When Ra2AcSbO6 (space group R-3) is calculated with r2SCAN shifted to the HSE06 gap, the static refractive index n(0) is 1.95, the electronic part of the relative permittivity (εel) is 3.81, the index of refraction at 589 nm is 1.98, the long-wavelength birefringence is 0.008, the double refraction for 589 nm light is 0.008 and the Abbe no. is 43.
When YTiRuSi2 (space group I-4m2) is calculated with DFT-r2SCAN, the 4d-projected electron count per Y site in the occupied bands is 2.1, the centroid of the occupied Y 4d PDOS (EF = 0) is -2.49 eV, the 3d-projected electron count per Ti site in the occupied bands is 2.9, the centroid of the occupied Ti 3d PDOS (EF = 0) is -1.91 eV, the 4d-projected electron count per Ru site in the occupied bands is 7.4 and the centroid of the occupied Ru 4d PDOS (EF = 0) is -2.45 eV.
When RbMo3S3 (space group P6_3/m) is calculated with DFT-r2SCAN, the mean Bader charge on rubidium atoms is 0.84 e, the mean Bader charge on molybdenum atoms is 0.76 e and the mean Bader charge on sulfur atoms is -1.05 e.
We ran DFT-r2SCAN on Na2PuF8 (space group I4/mmm) and found that its minimum plutonium–fluorine bond distance d_min is 2.11 Å and its minimum sodium–fluorine bond distance d_min is 2.39 Å.
When GaHf4S8 (space group R-3m) is calculated with DFT-r2SCAN, the plasma frequency ωp is 2.16 eV, the Fermi-surface rms average of vF is 3.66 ×10⁵ m/s, the ρλ is 40.0 ×10⁻¹⁶ Ω m², the ωp,min is 0.44 eV, the plasma frequency along the direction where it is highest is 2.63 eV and the ρ0λ along the best axis is 27.1 ×10⁻¹⁶ Ω m².
When MgGaAl (space group Pnma) is calculated with DFT-r2SCAN, the C11 is 119 GPa, the C12 is 34.0 GPa, the C13 is 35.9 GPa, the C22 is 119 GPa, the C23 is 53.5 GPa and the C33 is 124 GPa.
We ran DFT-r2SCAN on LS2 (space group Ccc2) and found that its effective mass of electrons is 0.56 mₑ.
When RaMg2OsH8 (space group P42/mmc) is calculated with DFT-r2SCAN, the volume per atom is 11.5 Å^3/atom.
We ran DFT-r2SCAN on G-phase Hf6Ni16Ge7 and found that its N(EF) is 0.52 per eV per atom.
When YCuSc4S8 (space group R3m) is calculated with DFT-r2SCAN, the 4d-projected electron count per Y site in the occupied bands is 1.8, the 3d-projected electron count per Cu site in the occupied bands is 9.7, the band center ε_3d − E_VBM of occupied Cu states is -0.91 eV, the 3d-projected electron count per Sc site in the occupied bands is 1.6, the 3p-projected electron count per S site in the occupied bands is 4.8 and the band center ε_3p − E_VBM of occupied S states is -2.77 eV.
We ran DFT-r2SCAN on Mg5PtAu6 (space group Immm) and found that its absorption cross section per unit volume of a small sphere in water from 400 to 700 nm is 16 μm²/μm³ and its absorption cross section per unit volume of a small sphere in water from 700 to 1350 nm is 2.5 μm²/μm³.
We ran r2SCAN+rVV10 on LaS2Br2 (space group C2/m) and found that its electron effective mass parallel to the layers is 15 mₑ, its electron density-of-states effective mass is 12 mₑ, its conduction band effective density of states Nc at room temperature is 1e+21 cm^-3, its energy separation to the next conduction band is 1.64 eV, its mh is 22 mₑ and its intralayer hole effective mass is 20 mₑ.
We ran r2SCAN+rVV10 on NiRhSb6 (space group C2/m) and found that its N(EF) is 0.36 per eV per atom.
When Rh5ZnGa4 (space group P4/mmm) is calculated with DFT-r2SCAN, the mean atoms-in-molecules (AIM) basin volume for Rh is 16.2 Å^3, the mean atoms-in-molecules (AIM) basin volume for Zn is 10.7 Å^3 and the mean atoms-in-molecules (AIM) basin volume for Ga is 10.7 Å^3.
When CaCu5-type ThFe5 is calculated with DFT-r2SCAN, the 6d-projected electron count per Th site in the occupied bands is 3.2, the centroid of the occupied Th 6d PDOS (EF = 0) is -2.67 eV, the 5f-projected electron count per Th site in the occupied bands is 0.6, the centroid of the occupied Th 5f PDOS (EF = 0) is -1.62 eV, the 3d-projected electron count per Fe site in the occupied bands is 6.7 and the centroid of the occupied Fe 3d PDOS (EF = 0) is -2.43 eV.
We ran DFT-r2SCAN on yttrium disulfide (space group Pnma) and found that its dNN(S–S) is 2.10 Å and its minimum yttrium–sulfur bond distance d_min is 2.78 Å.
We ran r2SCAN+rVV10 shifted to the HSE06 gap on C11H12O2 (space group P-1) and found that its principal refractive index at 589 nm (axis inclined 37° to c) is 1.57, its index of refraction at 37° to the a-axis for a wavelength of 589 nm is 1.87 and its n (λ = 589 nm, E at 37° to b) is 1.94.
When Sc4CoRhCu2 (space group R-3m) is calculated with DFT-r2SCAN, the magnetization is 0.037 T and the spin polarisation at the Fermi level is -8 %.
When NaPuAsO (space group P4/nmm) is calculated with DFT-r2SCAN, the magnetization is 0.62 T and the spin polarisation at the Fermi level is 74 %.
We ran DFT-r2SCAN on BaAgB3S6 (space group Cc) and found that its mean Bader charge on silver atoms is 0.46 e, its mean Bader charge on barium atoms is 1.55 e, its mean Bader charge on boron atoms is 1.77 e and its mean Bader charge on sulfur atoms is -1.22 e.
When Ca2YScS4 (space group P2/m) is calculated with DFT-r2SCAN, the real part of the dielectric function at 633 nm is -0.92 and the imaginary permittivity ε″ at 633 nm is 2.1.
When PuBrCl2 (space group Cc) is calculated with r2SCAN+U, the mean atoms-in-molecules (AIM) basin volume for Pu is 21.0 Å^3, the mean atoms-in-molecules (AIM) basin volume for Br is 41.5 Å^3 and the mean atoms-in-molecules (AIM) basin volume for Cl is 35.9 Å^3.
When ScNi2Sn (space group P6_3/mmc) is calculated with DFT-r2SCAN, the plasma frequency ωp is 4.26 eV, the Fermi-surface rms average of vF is 4.38 ×10⁵ m/s, the ρλ is 12.5 ×10⁻¹⁶ Ω m², the ωp,min is 3.00 eV, the plasma frequency along the direction where it is highest is 4.77 eV and the ρ0λ along the best axis is 10.2 ×10⁻¹⁶ Ω m².
When C8H5ClN4 (space group P-1) is calculated with r2SCAN+rVV10 shifted to the HSE06 gap, the static refractive index n(0) is 1.84, the electronic part of the relative permittivity (εel) is 3.38, the index of refraction at 589 nm is 1.90, the long-wavelength birefringence is 0.573, the double refraction for 589 nm light is 0.656 and the Abbe no. is 18.